When PtSb2 (Pa-3) is measured, the Debye temperature is 325 K (single crystal, 300 K, calorimetric, approximate, n-type, n = 2.26e18 cm-3 at 77 K, heat capacity). We ran MACE-MPA-0 (machine-learned potential) on pyrite-type PtSb2 (Pa-3) and found that its longitudinal wave speed c$_L$ in a polycrystal is 3.877 km s⁻¹, its polycrystalline transverse sound velocity is 2.133 km s⁻¹ and its Debye temperature from elastic constants is 247.3 K.
We ran DFT (PBEsol) on Ga$_2$MnSi (Fm$\bar{3}$m) (on the lattice of Ni2MnSi) and found that its electronic density of states near the Fermi level (within about 0.2 eV) is 0.792 states/eV per atom, its avg. Fermi velocity v$_F$ is 4.154 10⁵ m/s, its spin polarisation in the vicinity of the Fermi level is -9.18 %, its C$_{11}$ is 70.50 GPa, its C$_{12}$ is 367.2 GPa and its C$_{44}$ is 73.23 GPa.
We ran DFT (PBE) on ordered Mg$_{0.25}$Zn$_{0.75}$O (Pm) and found that its directionally averaged hole effective mass (harmonic mean) is 0.635 mₑ.
When ordered ZnGa$_{0.25}$Al$_{1.75}$ (R3m) is calculated with MACE-MPA-0 (machine-learned potential), the cell volume per atom is 17.8 A^3/atom.